WC gives ZnAgNiTa (P4mm, No. 99) (under 8 GPa pressure) a DOS near EF (about ±0.2 eV) of 0.731 states/eV per atom. LDA gives OsCaBa₂O₆ (Fm3̄m, No. 225) (under 3 GPa pressure) a magnetic moment per atom of 0.09 Bohr magnetons per atom. rev-vdW-DF2 predicts that Mn₄SeTe₃ (Pmm2, No. 25) (applied [100]–[001] shear of +1.8%) has a computed direct gap Eg,dir of 0.565 eV. GGA-PBE predicts that PbSiC₂ (P3m1, No. 156) has a computed band-gap energy of 0.25 eV. GGA-PBEsol predicts that InAgRbCsF₆ (F4̄3m, No. 216) has a crystallographic density Dx of 5.133 g cm⁻³, a mean NN distance of 2.334 Å, a cell parameter a of 8.956 Å and a mean bond length between the F site and its 2 nearest neighbours of 2.239 Å. GGA-PBE predicts that TaSnSe4 (P-3m1) (remark: doubtful: it includes the strain energy of another functional's geometry) has a formation energy of -0.49 eV/atom. GFN1-xTB (tight binding) gives CuPt-ordered Ga₂PAs (biaxially strained by +1.5% in the (112̄0) plane) (remark: without LO-TO splitting) a maximum zone-center phonon frequency (no LO-TO splitting) of 288 cm⁻¹. GGA-PBEsol gives a two-dimensional structure of tungsten ditelluride an ionisation energy of 4.70 eV.